Simulation summary

Crystal; Case; Method; Remark; Y 3d core-level shift relative to the same site in the perfect crystal [eV]; Y 3d core-level shift with respect to the site-averaged pristine bulk value [eV]
cubic Y2O3; O-site F paired with O-site N, charge 0, atom: Y with 1 N at 2.20 Å, 4 O at 2.20 to 2.38 Å and 1 F at 2.52 Å, 2.2 Å from the defect; HSE06 ΔSCF on r2SCAN geometries; such values missed their lab check, which had only other elements; -0.40; -0.42